DFT results

The (110) surface of zinc-blende AlP [F-43m] (11.7 Å film) was studied in MACE-MPA-0 (machine-learned potential), where its surface energy γ equals 0.85 J m⁻².

The (010) surface plane of M'-YTaO4 [P2/c, no. 13] (16.3 Å film) was studied in DFT (LDA) (remark: doubtful: it includes the strain energy of another functional's geometry), where its surface energy γ equals 0.97 J m⁻².

Within DFT-PBEsol, the (11-20) surface plane of ordered Hg0.4Zn0.6S [R3m, no. 160] (7.8 Å film) is found to have a surface energy γ of 0.30 J m⁻².

Within DFT (LDA), the (010) surface of La2HgPbSi2 [Imm2] (9.1 Å film) (remark: doubtful: it includes the strain energy of another functional's geometry) is found to have a surface energy γ of 0.85 J m⁻².